DFT-r2SCAN run on rhombohedral AlLaO3 (space group R-3c), temperature: 600 finished: lattice thermal conductivity κL in the c direction at 600 K from the phonon BTE with the r2SCAN functional = 6.04 W/m·K
DFT-r2SCAN run on ThSiO4 (space group P21/c), temperature: 600 finished: lattice thermal conductivity κL in the c direction at 600 K from the phonon BTE with the r2SCAN functional = 2.54 W/m·K
DFT-r2SCAN run on AlLaBaSiO6 (space group F-43m), temperature: 600 finished: lattice thermal conductivity κL in the c direction at 600 K from the phonon BTE with the r2SCAN functional = 4.12 W/m·K
DFT-r2SCAN run on In2AsP (space group I-42d), temperature: 600 finished: lattice thermal conductivity κL in the c direction at 600 K from the phonon BTE with the r2SCAN functional = 14.99 W/m·K